{"compound": "subsurface interstitial B under the Al/Rh-terminated RhAl(110) surface", "system": "1.3 B atoms/nm², most stable site up to 2.15 Å deep", "method": "rev-vdW-DF2", "vertical position of B above the clean surface's outermost atoms [Å]": -0.78, "shortest B–Rh distance [Å]": 2.07, "shortest B–Al distance [Å]": 2.18, "Bader effective charge of B [e]": -0.48}